Task: estimate the r²SCAN+rVV10 result for Sr-substituted polar orthorhombic Hf0.5Zr0.5O2 with Sr on 3.12% of cation sites and 1.56% of the O sites vacant to compensate it ((111) layer biaxially strained by -2%, one Zr16Hf15SrO63 quasirandom cell, no configurational averaging).
Answer: mean bond length at Sr sites 2.425 Å